Simulation summary

r2SCAN gives the tetragonal W<sub>5</sub>Si<sub>6</sub>(112) surface in I4/mmm a γ<sub>surf</sub> of 2.57 J m-2. r2SCAN predicts that the rhombohedral ScNbFeAl<sub>3</sub>(11-20) surface in R3m has a γ<sub>surf</sub> of 1.86 J m-2.